Computed values

1. amorphous Al₂O₃ with 7.2 OH/nm², MoCl5 adsorbed on a full inhibitor layer of acetic acid (bound by AcOH + OH* → C2H3O2* + H2O; 5.4 per nm²), less one molecule per cell,, 1.11 nm² surface unit cell: r²SCAN+rVV10 (remark: not checked against measurements; includes a rearrangement of the surface; one patch of a glass that a learned potential made; the reference layer relaxed to a lower form; the slab has a lower form) E_ads of the molecule (negative = bound) -1.26 eV
2. cubic Al (No. 225), brittle cleavage on a (111) plane containing an interstitial hydrogen layer, 1 H per 9 primitive in-plane unit cells (planar density 1.61 × 10¹⁴ cm⁻²), electrically neutral cell, fracture plane between layers initially 2.30 Å apart: PBEsol on rescaled r²SCAN geometries (remark: not checked against measurements) relaxed work of separation W_sep (both surfaces combined) 1.814 J/m²
3. freestanding (110)-oriented monoclinic HfO₂ (P21/c) thin film with a thickness of 10 cation layers, before adsorption: r²SCAN+rVV10 (remark: not checked against measurements) mean bond length of surface oxygen with 2 cation neighbours 1.98 Å, average Bader charge on surface O atoms bonded to 2 cations -1.25 e, mean bond length of surface oxygen with 3 cation neighbours 2.10 Å, average Bader charge on surface O atoms bonded to 3 cations -1.31 e
4. amorphous In-Ga-Zn oxide (In:Ga:Zn = 4:1:1), O atom (bonded to 2 In, 1 Ga and 1 Zn; 2.96 Å from the defect) at an O vacancy holding one H (charge -1; as H on metal; the missing O was bonded to 2 In, 1 Ga and 1 Zn; nearest metals Zn at 1.8 Å, In at 1.8 Å, Zn at 2.5 Å, In at 2.7 Å and In at 3.5 Å): r2SCAN meta-GGA (remark: such values missed their lab check; a learned potential made the glass; it may ionize in a larger cell; metals trap two of the electrons, and in HSE06 such forms are almost never as stable as charge +1) ¹⁷O QCC (C_Q) 2.54 MHz, quadrupole asymmetry parameter η 0.83
5. surface reaction SiCl₂CH₂CHCH₂* → SiClCH₂CHCH₂* + Cl* on the Si-terminated PtSi(011) surface (axes b < a < c): optB88-vdW//rev-vdW-DF2 (remark: not checked against measurements) reaction energy with each species adsorbed separately -0.50 eV
6. CO₂(ads) → CO(ads) + O(ads) on the Mo(321) surface: rev-vdW-DF2 (remark: not checked against measurements) reaction energy with each species adsorbed separately -1.21 eV
7. B2(a) → 2 B(a), IrAl(110), Al/Ir termination: optB88-vdW//rev-vdW-DF2 (remark: not checked against measurements) reaction energy with each species adsorbed separately -0.78 eV
8. isolated neutral O–Ne atom pair, lowest state identified, spin-unrestricted SCF: scalar-relativistic r²SCAN N↑ − N↓ at 2.2 Å separation 2, N↑ − N↓ at 2.4 Å separation 2, N↑ − N↓ at 2.6 Å separation 2
9. amorphous InGaZnO₄ (quenching rate = 270 K/ps) with one O atom replaced by F, O site with Ga–O = 1.82 Å and In–O = 2.14, 2.32 Å before defect formation: DD-PBE0 (remark: a learned potential made the glass; not checked against measurements; one site in one model) ΔE_rxn of O vacancy filling (½F₂ reference, charge 0 → +1, EF = EC, negative when favored) -3.71 eV, ΔE_rxn of O vacancy filling (½F₂ reference, charge +2 → +1, EF = EC, negative when favored) -4.42 eV
10. gas-phase reaction HfCp2Cl2 + SiH3OH → Hf(OSiH3)Cp2Cl + HCl, second reactant: a molecular model of a lone silanol, in its smallest model; surface modeled: silica: ωB97M-V//ωB97X-D3(BJ) (remark: not checked against measurements; the saddle lies below the separated products) activation enthalpy ΔH‡ at 298 K for the singlet pathway from isolated reactants 2.9 kJ/mol
11. N dangling bond (backed by three Si) with added H near the interface of Si3N4 on Si(111), 5.1 Å from interface 1 on the amorphous Si₃N₄ side: HSE06 hybrid DFT (remark: one site in one model; a lower structure may be missing; not checked against measurements) passivation energy relative to H₂ molecules (negative if exothermic) with the Fermi level at Si midgap -0.63 eV
12. adsorbate-free Ru (0001) facet, Ru atom (in C14H16Ru; bonded to 10 C, and to Ru of the surface) of reacted Ru(EtCp)2 (split into C14H16Ru (on Ru) and 2 × H (on Ru)), 0.99 nm⁻² coverage: PBEsol ΔSCF on r²SCAN+rVV10 geometries (remark: its lab check passed, but had no case like this; other products may be lower; less sure for a transition metal in a compound) Ru 3d5/2 core-level binding energy relative to EF (calibrated against one experimental peak) 280.31 eV, Ru 3d5/2 core-level shift with respect to the substrate line 0.32 eV
13. tetragonal WSi₂ (tungsten silicide) (No. 139), C11b-type structure, fully relaxed shear deformation in the (001)[110] system: r2SCAN meta-GGA d(Si–Si) (most elongated Si–Si bond, shear strain γ = 17.5%) 2.901 Å, d(Si–Si) (most elongated Si–Si bond, shear strain γ = 21%) 2.961 Å, d(Si–Si) (most elongated Si–Si bond, shear strain γ = 24.5%) 3.024 Å, d(Si–Si) (most elongated Si–Si bond, shear strain γ = 28%) 3.109 Å, d(Si–Si) (most elongated Si–Si bond, shear strain γ = 29.8%) 3.139 Å
14. SF₄ adsorbed on the α-cristobalite SiO₂ (101) surface with 2.4 OSiMe3 nm⁻² and 2.4 OH nm⁻², coverage 0.61 per nm², reacted: split into CH3SF3 (with CH3 from the surface, unbound) and F (on Si), 1 S-F bond opened: rev-vdW-DF2//r²SCAN+rVV10 (remark: not checked against measurements; one of several forms of this termination; other products may be lower) reactive adsorption energy relative to the gas-phase molecule (negative = exothermic) -2.39 eV
15. the reaction MoO2(NH3)Cl* → MoO2Cl* + NH3* on Mo/N-terminated β-Mo2N(001): r²SCAN+rVV10//rev-vdW-DF2 (remark: this method puts whole depositions too far uphill; the program warned about an electronic state) reaction energy with each species adsorbed separately -0.03 eV
16. a-In-Ga-O (cation ratio In:Ga = 2:1), In atom (bonded to 6 O at 2.10 to 2.25 Å), non-defective cell, melt-quench realization 2: LAK on r²SCAN geometries (remark: such values missed their lab check, which had only other elements; a learned potential made the glass) ¹¹⁵In NMR quadrupolar coupling parameter C_Q 142 MHz
17. zinc-blende GaP (F-43m), interstitial P, charge 0, spin 1/2, about Cs symmetry, nucleus: Ga with 4 P at 2.36 to 2.37 Å, 5.42 Å from the atom with the most spin, mean of 2 alike: r²SCAN on HSE06 geometries (remark: the isotropic part lacks core polarization; in a test radical the isotropic part was over 25% off the all-electron value) gallium-69 contact hyperfine constant 25.3 MHz, axial hyperfine coupling constant b of ⁶⁹Ga (with A∥ = a + 2b) 3.20 MHz
18. gas-phase reaction AlH3 + H2O → AlH2(OH) + H2: PBE0-D3(BJ) (remark: not checked against measurements) reaction enthalpy at 298 K -121.1 kJ/mol, reaction entropy change at 298 K, 1 bar -13 J/(mol K)
19. amorphous In-Zn oxide (In:Zn = 1:2), Zn atom (bonded to 3 O and 1 H; to 4 O without the defect; 1.76 Å from the defect) at an O vacancy holding one H (charge +1; as H on metal; the missing O was bonded to 1 In and 3 Zn; nearest metals Zn at 1.6 Å, Zn at 2.3 Å, In at 2.3 Å, Zn at 2.9 Å and Zn at 3.6 Å): LAK on r²SCAN geometries (remark: such values missed their lab check; a learned potential made the glass; includes a lasting rearrangement of the glass) C_Q(⁶⁷Zn) 13.4 MHz
20. bare GaN(10-10), surface Ga atom (bonded to 3 N, and to C of the adsorbate; 0.2 Å above the adsorbate-free surface's top heavy atom) beside reacted SiMe3(NMe2) (split into C4H12NSi (on Ga and N) and CH3 (on Ga)), coverage 1.01 per nm²: HSE06 ΔSCF on r²SCAN+rVV10 geometries (remark: its lab check passed, but had no case like this; other products may be lower) Ga 2p3/2 core-level shift with respect to the substrate line 0.40 eV
21. Ta(CH3NCH2)(N(CH3)2) adsorbed on N-terminated ε-TaN(10-11): rev-vdW-DF2 longest intra-adsorbate C-N bond length 1.48 Å
22. first transition state in the aqueous cleavage of the Si-C bond of Si(OH)2-CH2 in the ring Si(OH)2CH2(SiH2CH2)2 (a cluster model of SiC or SiCO) by F⁻, 3 further explicit waters, etchant at 1 mol/L, associative path; at this point: Si-F forms: B3LYP-D4/C-PCM interatomic distance r(Si-C) for the bond to the departing group 1.867 Å, magnitude of the imaginary vibrational frequency 126 1/cm, Si···F distance for the bond being formed 2.282 Å, ∠(forming bond, bond to LG) 81 °
23. β-Si₃N₄(0001) with surface group densities of 6.0 nm⁻² for NH₂ and 6.0 nm⁻² for NH, etch step (*N)2(*NH)Sn(NH2) + HCl(g) → (*N)2(*NH)SnCl + NH3(g) (HCl replacing NH2; Sn in place of the reacting Si atom), 1.50 nm² supercell: HSE06-D3(BJ)//r²SCAN+rVV10 (remark: the saddle covers only a later part of the step) calculated gap between the highest occupied and lowest unoccupied levels of the thin slab at the TS, including surface states 3.11 eV
24. 4H-SiC (No. 186), manganese at an interstitial site, 4H phase, 1 × 10^20 cm^-3 of defects with charge +1, ignoring scattering by free carriers, mean over crystal directions: r²SCAN + T-matrix and Boltzmann transport (remark: this method missed its lab check on dopants that give free carriers; the defect's scattering is probably a little low) κL reduction at 300 K 49 %, extra thermal resistivity at T = 300 K 2.2 m K/kW